Q: What does WC give for face-centered cubic Tl (remark: doubtful: it includes the strain energy of another functional's geometry)?
A: The energy with respect to the hexagonal close-packed structure is 19.00 meV atom⁻¹.

Q: What does DFT (r2SCAN) give for Ti (Fm-3m) (remark: doubtful: it includes the strain energy of another functional's geometry)?
A: The energy with respect to the hexagonal close-packed structure is 73.23 meV atom⁻¹.

Task: estimate the EAM (force field) result for cubic Al (Im-3m, no. 229).
Answer: energy with respect to the hexagonal close-packed structure 32.54 meV atom⁻¹

Task: estimate the GFN1-xTB (tight binding) result for bcc Pt.
Answer: energy with respect to the hexagonal close-packed structure 44.88 meV atom⁻¹

Q: What does rSCAN give for fcc La (Fm-3m) (remark: doubtful: it includes the strain energy of another functional's geometry)?
A: The energy with respect to the hexagonal close-packed structure is -22.21 meV atom⁻¹.

Task: estimate the DFT (r2SCAN) result for cubic Ru (Fm-3m, no. 225) (remark: doubtful: it includes the strain energy of another functional's geometry).
Answer: energy with respect to the hexagonal close-packed structure 120.6 meV atom⁻¹

Task: estimate the DFT (LDA) result for body-centered cubic Ag (remark: doubtful).
Answer: energy with respect to the hexagonal close-packed structure 27.25 meV atom⁻¹

Task: estimate the WC result for beta-Co (remark: doubtful: it includes the strain energy of another functional's geometry).
Answer: energy with respect to the hexagonal close-packed structure 20.92 meV atom⁻¹

Q: What does rev-vdW-DF2 give for hcp Cu (P-3m1 symmetry prior to optimization) (remark: doubtful: it includes the strain energy of another functional's geometry)?
A: The energy with respect to the hexagonal close-packed structure is 0.010 meV atom⁻¹.